Computed values

PBE0 run on AsMn2Na2Sb (P4mm), +2.4% strain applied along the [110] axis (remark: doubtful: the step to a band edge, which was taken from another method's bands, may not hold here) finished: calculated bandgap = 1.96 eV
DFT (PBE) run on As2CaCd2 (P-3m1), biaxial ε_∥ = -1.5%, (0001) plane finished: calculated bandgap = 0.23 eV